DFT results

Within r2SCAN+rVV10//rev-vdW-DF2, the reaction AlH(N(CH3)2)2* → AlH(N(CH3)2)* + N(CH3)2* on Al/Co-terminated CoAl(110) (remark: the same calculation in rev-vdW-DF2 missed its lab check; the slab's lower magnetic state isn't used) is found to have a barrier height from the adsorbed reactant to the transition state of 0.53 eV and an apparent activation barrier, referenced to the gas-phase reactant of -3.08 eV.
The reaction H2 → H* + H* on clean Cu(111) (0.88 nm² slab cell, gas phase at 10 Pa) was studied in transition-state theory on rev-vdW-DF2//r2SCAN+rVV10 (remark: r2SCAN+rVV10 missed its lab check on barriers), where its Arrhenius activation energy E$_{a}$ with the adsorbed state as initial state, T = 250 °C equals 0.47 eV, its lg(k/s⁻¹) for the reaction starting from the adsorbed state, 250 °C equals 5.1, its log10(k$_{rev}$/s⁻¹) at 250 °C equals 5.4 and its log10 γ (γ = reaction probability per collision) at 250 °C equals -6.8.
Within HSE06-D3(BJ)//r2SCAN+rVV10, the reaction SiH2Cl* → SiH2* + Cl* (decomposition of an adsorbed fragment; the group's Cl moves to a surface Si atom that is three or more bonds from its site, and its Si atom bonds to a surface Si atom that is two bonds from its site) at the two atoms of one dimer (Si-SiH2Cl and Si-Cl) on otherwise clean Si(001) 2×1 surface with one P atom in the nearest equivalent outermost-layer site not bonded to the site (surface cell area 2.36 nm²) (remark: r2SCAN+rVV10 missed its lab check on barriers; a state with two lone dangling bonds may have a lower, spin-polarized form) is found to have an energy barrier measured from the start of the path of 0.59 eV and an energetic span δE, max(E$_{j}$ − E$_{i}$) with state j after state i of 0.59 eV.
Within CCSD(T)//ωB97X-D3(BJ), the gas-phase ion-pair formation e⁻ + RuOCl3 → RuOCl2⁺ + Cl⁻ + e⁻ (remark: not checked against measurements; some of this molecule's thresholds have a large triples correction) is found to have a thermochemical threshold at 0 K of 8.47 eV.
The ligand transfer F* + AlCl(CH3)2 → CH3* + AlFCl(CH3), which hands CH3 to a top Al atom (originally bonded to 5 F) on surface site with coordination number 5 on α-AlF$_{3}$(01$\bar{1}$2) (surface unit cell of 1.92 nm²) was studied in r2SCAN+rVV10 (remark: the saddle may be that of another motion), where its C-Al separation at the saddle point (bond formed in the reaction) equals 2.02 Å, its Al-F separation at the saddle point (bond formed in the reaction) equals 1.77 Å, its Al-C separation at the saddle point (bond broken in the reaction) equals 2.39 Å and its lower bound on the magnitude of the transition-state imaginary frequency equals 89 cm^-1.
A Ga atom (bonded to 5 O; 2.62 Å from the defect) at interstitial H (charge -1; as H on metal; nearest metals Ga at 1.6 Å, Zn at 2.0 Å, Ga at 2.6 Å, Zn at 3.1 Å and In at 3.2 Å) in low-density amorphous InGaZnO$_{4}$ (5.53 g/cm³) was studied in DFT (r2SCAN) (remark: not checked against measurements; a learned potential made the glass; usually not the lowest form at this charge; without the cell's charged background, about 0.2 eV higher per unit of positive charge; with the core hole its sign may differ), where its initial-state Ga 1s core-level binding energy shift relative to the Ga average in the defect-free film equals 0.07 eV and its Ga 1s binding energy shift without final-state effects, relative to the same atom in the absence of the defect equals -0.01 eV.
hcp Zn in No. 194 ((10$\bar{1}$0) surface orientation, in-plane transport direction orthogonal to [$\bar{1}$2$\bar{1}$0], no grain boundaries, purely diffuse surface scattering) was studied in r2SCAN + a Boltzmann size-effect model, where its ρ$_{film}$ (5 nm, 295 K) equals 13.3 μΩ cm, its ρ$_{film}$ (10 nm, 295 K) equals 10.7 μΩ cm and its ρ$_{film}$ (20 nm, 295 K) equals 9.18 μΩ cm.
In-substituted wurtzite Zn$_{0.67}$Mg$_{0.33}$O (cation-site fraction 8.33%) with compensating cation vacancies (cation-site fraction 4.17%) (cell and ions relaxed to zero stress, single Zn$_{26}$Mg$_{16}$In$_{4}$O$_{48}$ SQS cell) was studied in r2SCAN+rVV10, where its Zn effective coordination number equals 3.9, its mean interatomic distance from Zn to its bonded neighbors equals 1.970 Å, its Mg effective coordination number equals 4.1, its mean interatomic distance from Mg to its bonded neighbors equals 1.976 Å, its In effective coordination number equals 4.3 and its mean interatomic distance from In to its bonded neighbors equals 2.091 Å.
A Cl atom (bonded to Si of the surface; Cl-surface Si 2.07 Å) of reacted Cl2 (split into 2 × Cl (on Si)) on Cl-terminated Si(100)-(2×1) (one Cl per dimer atom) (areal coverage of 0.85 per square nanometer) was studied in HSE06 ΔSCF on r2SCAN+rVV10 geometries (remark: other products may be lower), where its BE(Cl 2p3/2) relative to E$_{vac}$ of the surface prior to adsorption (single-line experimental calibration) equals 204.95 eV.
Within transition-state theory on rev-vdW-DF2//r2SCAN+rVV10, the reaction [C2H3O2]* + Ru(EtCp)(dmpd) → dmpd* + [C2H3O2]Ru(EtCp)* (Ru(EtCp)(dmpd) = (2,4-dimethylpentadienyl)(ethylcyclopentadienyl)ruthenium) at a full inhibitor layer of acetic acid (bound by AcOH → C2H3O2* + ½ H2; 5.6 per nm²) on clean (100) surface of TiN (1.78 nm² slab cell, gas phase at 10 Pa) (remark: not checked against measurements; from a constrained structure, not a true saddle; its electronic state is in doubt; with estimated vibrations) is found to have an Arrhenius activation energy E$_{a}$ with the adsorbed state as initial state, T = 250 °C of 5.78 eV and a lg(k/s⁻¹) for the reaction starting from the adsorbed state, 250 °C of -42.2.
Within r2SCAN+rVV10, the etch step (*O)2(*S)SiF + HF(g) + H2O(g) → (*O)(*S)SiF2 + *OH + H2O(g) (HF breaking the Si-O back bond, with H2O as the proton's relay; S in place of one of the site's O neighbours) on α-cristobalite SiO2(101) with 4.9 single silanols per nm² (1.63 nm² cell) (remark: this method missed its lab check on barriers) is found to have an E(TS) − E(adsorbed state) of 1.14 eV, a TS energy relative to separated reactants of -0.17 eV and a transition-state energy relative to the adsorbed products of 0.25 eV.
Within r2SCAN + Landauer transport, the hcp Ru(0001) / about 10 Å of melt-quenched W$_{5}$Si$_{3}$ / hcp Ru(0001) junction (lowest-energy of 3 small samples, layers listed bottom to top, close-packed rows parallel) (remark: this method missed its lab check on sharp joins of pure metals; a learned potential made the glass) is found to have an areal resistance of 2.54 fΩ m², a 1 − T̄ (T̄ = mean electron transmission probability) of 81.1 % and a Landauer conductance divided by cross-sectional area of 0.3197 ×10¹⁵ S/m².